Calculated properties

According to ωB97X-D3(BJ), the activated complex in the gas-phase protolytic reaction between IrF₆ and PH₃ that yields Ir(PH₂)F₅ and HF (quartet path, step 2 of 2) has an Ir–F separation for the bond that undergoes scission in the reaction of 2.39 angstrom, a MBO(Ir–F) for the bond broken during the reaction of 0.22, a H–P separation for the bond that undergoes scission in the reaction of 3.78 angstrom, a MBO(H–P) for the bond broken during the reaction of 0.00, an Ir–P separation for the bond created by the reaction of 3.27 angstrom and an Ir–P Mayer BO (bond made in the reaction) of 0.20.
According to ωB97X-D3(BJ), the gas-phase formation of IrH₄F₂ and AlH₂F from IrH₃F₃ and AlH₃ via ligand exchange (remark: a species has a lower, rearranged form; a species is a high-lying quartet, not what would really form) has a length of the reacting Ir–F bond in the first reactant of 1.91 angstrom, a Mayer bond index for the Ir-F bond that reacts in the first reactant of 0.81 and an Ir partial charge in the first reactant (Hirshfeld scheme) of 0.54 e.